Simulation summary

r2SCAN+rVV10 predicts that In4SbTe3 (space group I4/mmm, no. 139) has a shear modulus of 25 GPa and a Young's modulus of 64 GPa.
r2SCAN gives copper barium tin sulfide (space group P3_121, no. 152) a shear modulus of 28 GPa and a Young's modulus of 72 GPa.